Simulation summary

Ag16InB15O32 (space group P1)
functional: r2SCANh
calculated bandgap: 2.22 eV

Mn2Co2GaAl3 (space group C2/m), neutral manganese monovacancy (V_Mn), Mn-rich regime
functional: r²SCAN
energy of formation: 0.40 eV

Cu3Be2B3Te8 (space group P-4)
functional: r2SCAN+rVV10
mass density: 6.04 g/cm³
decomposition energy (negative if stable): 121 meV atom⁻¹
cohesion energy: 3.69 eV per atom

BaRh2SiAs (space group Cmcm)
functional: r²SCAN
net magnetization: 0.00 Bohr magnetons per atom

Sc4As2S3 (space group P-3m1)
functional: r2SCAN+rVV10
E_f: -1.84 eV per atom

Mo7N13 (space group P-3m1)
functional: r2SCAN+rVV10
net magnetization: 0.00 Bohr magnetons per atom

AgAl5S8 (space group R-3m)
functional: r2SCAN+rVV10
shear modulus G: 40 GPa
Young modulus: 106 GPa

Li2Ba6NF11 (space group P-3m1)
functional: r²SCAN
net magnetization: 0.00 Bohr magnetons per atom